Calculated properties

harmonic transition-state theory on rev-vdW-DF2 run on CH3CHCH2NCH3* → CH3CHCHNCH3* + H* on Al/Cu-terminated θ-CuAl2(101) (remark: this method missed its lab check on barriers; the surface itself rearranges) finished: log10 of the forward rate coefficient in s⁻¹ at 200 °C = 3.7, log10 of the forward rate coefficient in s⁻¹ at 300 °C = 5.6, log10 of the forward rate coefficient in s⁻¹ at 400 °C = 6.8
optB88-vdW on rev-vdW-DF2 geometries run on unmodified RuAl (110) surface, ordered monolayer of the thiol C7H8S (R-SH → RS* + ½ H2, R = benzyl), 3.19 molecules per nm², 2 per cell (remark: not checked against measurements; r2SCAN+rVV10's magnetism here may be an artefact; a ring has leant over, and binds through its carbons) finished: energy of reaction per attached molecule starting from the unfunctionalised substrate and the gas (negative if downhill) = -2.73 eV
DD-PBE0 on HSE06 geometries run on m-HfO2, Hg-on-Hf substitution, charge -3, spin 1/2, about C1 symmetry, nucleus: O with 3 Hf at 2.06 to 2.12 Å, 2.39 Å from the atom with the most spin (remark: this charge is never the stable one) finished: isotropic hyperfine parameter a for ¹⁷O = -98.9 MHz, uniaxial hyperfine constant b of the oxygen-17 nucleus (A∥ = a + 2b) = -7.45 MHz, ¹⁷O CQ = 0.50 MHz, ∫(ρ↑ − ρ↓) dV over the atom's Voronoi cell = 0.075 electrons
HSE06 ΔSCF on r²SCAN+rVV10 geometries run on hydroxylated α-Al2O3(0001), with 15.3 bridging OH per nm², C atom (in C2H6AlO; bonded to 3 H and Al) of the adsorbed product of the step O-AlMe2* + H2O2 → O-AlMe(OMe)* + H2O (earlier: AlMe3 monomer binds at O-H and loses Me as CH4), coverage 0.73 per nm² (remark: not checked against measurements; the product may have lower forms) finished: C 1s core-electron binding energy shift (ΔCEBE) relative to C attached to 3 H and Al in an isolated Al(CH3)3 molecule = -1.68 eV
HSE06 run on h-BN, pair made of a Mg-on-B substitution and a Mg-on-B substitution, at the measured lattice, charge -1, spin 1/2, about C1 symmetry, nucleus: N with 2 B at 1.40 Å and 1 Mg at 1.94 Å, 2.73 Å from the atom with the most spin (remark: this charge is never the stable one) finished: a_iso(¹⁴N) = 13.7 MHz, ¹⁴N anisotropic hyperfine constant b (A∥ = a + 2b) = 2.90 MHz, ¹⁴N NQCC = -2.47 MHz, asymmetry parameter of the electric-field-gradient (EFG) tensor = 0.39, ∫(ρ↑ − ρ↓) dV over the atom's Voronoi cell = 0.051 electrons, s-projected spin magnetization within the atom's PAW sphere = 0.005 electrons
RPBE//rev-vdW-DF2 run on surface reaction SiI2N(C(CH3)(NCH(CH3)2))(CH(CH3)2)(ads) → SiIN(C(CH3)(NCH(CH3)2))(CH(CH3)2)(ads) + I(ads) on CoSi2(110) with Co/Si termination (remark: not checked against measurements) finished: ΔEr (each adsorbed species calculated separately) = -0.28 eV
ωB97M-V//r²SCAN+rVV10 run on AlEt3 adsorbed on Si(100)-(2×1), with one F on each dimer atom, coverage 0.85 per nm², reacted: split into AlC4H10F (with F from the surface, on F) and C2H5 (on Si), 1 Al-C bond opened (remark: not checked against measurements; counts from the monomer, though the vapour can be largely dimers; other products may be lower) finished: energy of reactive adsorption from the gas phase, negative for exothermic adsorption = -2.61 eV
G0W0@ωB97X-D3(BJ)//ωB97X-D3(BJ) run on gaseous RuO3F2, name: difluorotrioxoruthenium (remark: not checked against measurements; spin-contaminated) finished: electron binding energy of occupied level 13, numbered downward from the highest with degenerate levels taken together = 31.9 eV, electron binding energy of occupied level 14, numbered downward from the highest with degenerate levels taken together = 35.8 eV
transition-state theory on HSE06//r²SCAN+rVV10 with r²SCAN+rVV10's prefactor run on single Cr adatom on clean GaN(10-10) (remark: the same calculation in r2SCAN+rVV10 missed its lab check on barriers; the adatom is metastable, as it's lower once it enters or rearranges the surface; assumes that the spin changes freely along the path; the prefactor is assumed, and may be tenfold off) finished: adatom hop rate per path along the easy diffusion direction at 25 °C = 38000 s⁻¹, adatom hop rate per path along the easy diffusion direction at 100 °C = 1.8e+06 s⁻¹, adatom hop rate per path along the easy diffusion direction at 250 °C = 1.5e+08 s⁻¹, adatom hop rate per path along the easy diffusion direction at 400 °C = 1.7e+09 s⁻¹
RPBE at r²SCAN's lattice run on cubic Sc2O3 (space group Ia-3), Mg on Sc's site next to N on O's site, charge +3, C1 symmetry, local vibrational mode: the 2nd highest of 2, an asymmetric O-N-O stretch (remark: its lab check passed, but had no case like this) finished: harmonic vibrational frequency = 884 cm^-1
HISS run on beta-Ga2O3, pair made of a Ga vacancy and a S-on-O substitution, on the Ga site with 4 O neighbours at a mean 1.84 Å and the O site with 3 Ga neighbours at a mean 1.87 Å, net spin 1 μB at charge 0 and 0 μB at charge -1 (remark: the same atoms are lower as another defect; the host also self-traps holes; such values missed their lab check) finished: full width at half maximum of the emission band at 0 K for hole capture at charge -1 = 0.51 eV
HSE06 run on sphalerite (ZnS), Si interstitial, in the lowest form on its migration path (remark: a rival form or path lies close; not checked against measurements) finished: P_min (q = 0), lowest principal value of the elastic dipole tensor Pij (P > 0 for expansion) = 11.5 eV, median of the three elastic dipole tensor eigenvalues for the defect with charge 0 (positive when the crystal tends to expand) = 13.6 eV, highest principal component of the elastic dipole tensor, P_max (charge state 0, positive for expansion of the host) = 15.3 eV